Crystal	Space group	Case	Method	Calculated E_gap [eV]	measured
MgZnO2	P3m1	-1.5% biaxial strain in the (0001) plane	GGA-PBE	1.83	Mg0.5Zn0.5O (alloy): band gap = 4.5 eV (film, metastable solid solution)
AlSb	F-43m	-	PBEsol0	2.34	band gap = 1.6 eV (zincblende, 0 K)